Calculated properties

With r2SCAN, we obtain for La3Ni4Sn4 in Immm a volume-normalised absorption cross-section of a small spherical particle in water over 400–700 nm of 19 μm²/μm³ and a volume-normalised absorption cross-section of a small spherical particle in water over 700–1350 nm of 7.8 μm²/μm³.

With r2SCAN, we obtain for Sr3Cu4Ga4 in I-43m an unscreened Drude ħω_p of 3.83 eV, an energy of the lowest-lying plasmon of 11.71 eV, a LSPR quality factor −ε′/ε″ (λ = 633 nm) of 0.13, a solar absorptance of an opaque sample of 40 %, a visible light transmittance of a 10 nm film of 24 % and an average imaginary part of the interband relative permittivity (800–2500 nm) of 29.

Calculations on CaNi2Zn9 in I41/amd with r2SCAN yield a width of the hyperbolic region of 0.00 eV and an average imaginary part of the interband relative permittivity (800–2500 nm) of 51.

Calculations on the 99Ru Mössbauer spectrum of La4RuCu in C2/c with r2SCAN yield a Ru isomer shift δ (vs. Ru metal) of 0.10 mm/s, a quadrupole coupling eQV_zz at the Ru site of 0.97 mm/s, a zz component of the Ru electric-field-gradient tensor in its principal axis system of 12.5 ×10²¹ V/m² and an EFG asymmetry (Ru) of 0.22.

Calculations on ThReI in R-3m with r2SCAN+rVV10 yield a Drude plasma energy ħΩ_p of 2.21 eV, a square root of the mean-square Fermi velocity of 3.34 ×10⁵ m/s, a resistivity–mean free path product (ρλ) of 37.7 ×10⁻¹⁶ Ω m², a lowest plasma frequency ωp of 0.18 eV, a max. plasma freq. of 2.71 eV and an electrical resistivity times electron mean free path (ρ·λ) for transport along the best axis of 25.2 ×10⁻¹⁶ Ω m².

With r2SCAN+rVV10, we obtain for C10H22Cl4Se2Sn in C2/c an E_above_hull of 32 meV per atom, a cohesive energy of 3.96 eV per atom, a calculated density of 2.13 g/cm3 and an E_form (SOC) of -0.301 eV per atom.

Calculations on AlNSeBr3 in P2_1/c with r2SCAN+rVV10 yield a me* at 8° from the (100) plane normal of 5.3 m₀, an electron m* at 8° relative to the c axis of 8.9 m₀ and an effective mass of electrons along the crystallographic b axis of 19 m₀.

With r2SCAN+U, we obtain for Mn2Am2O7 in Fd-3m a number of 3d electrons per manganese atom in filled states of 4.8, an occupied Mn 3d band center relative to the Fermi level of -4.73 eV, a number of 6d electrons per americium atom in filled states of 1.2, an occupied Am 6d band center relative to the Fermi level of -4.90 eV, a number of 5f electrons per americium atom in filled states of 6.1 and an occupied Am 5f band center relative to the Fermi level of -1.35 eV.